Simulation summary

| Compound | Space group | System | Functional | Defect formation energy [eV] |
|---|---|---|---|---|
| MgCoP₄O₁₂ | C2/c | V_O⁰ defect, O-rich | r2SCAN+U | 4.30 |